Compound	Symmetry	Method	Excess of the least direct gap over the band gap by DD-r2SCANH [eV]
MgSnN₂	#33	DD-r²SCANH with spin-orbit coupling	0.00
NbVO₅	#62	DD-r²SCANH with spin-orbit coupling	0.04
Ba₃Zr₂O₇	#139	DD-r²SCANH with spin-orbit coupling	0.14
Sc4Al2O9	P21/c	DD-r²SCANH	0.02
Cu₂ZnSiTeSe₃	#8	DD-r²SCANH with spin-orbit coupling	0.00
Mg6GeO8	Fm-3m	DD-r²SCANH with spin-orbit coupling	0.00
lambda-LaBO₃	-	DD-r²SCANH with spin-orbit coupling	0.04
IrSbS	#29	DD-r²SCANH with spin-orbit coupling	0.49